First-principles data

At the PBEsol+DMFT level, V2TiMoO8 (Immm, no. 71) shows a largest long-lived d-shell local moment in the paramagnetic state of 1.889 μB and a maximum short-time (τ = 0) d-shell moment of 2.171 μB. According to PBEsol+DMFT, MgZrNi2 (Fm-3m, no. 225) has a largest long-lived d-shell local moment in the paramagnetic state of 0.088 μB, a maximum short-time (τ = 0) d-shell moment of 0.994 μB and a quasi-particle mass in units of the bare band mass of 1.243.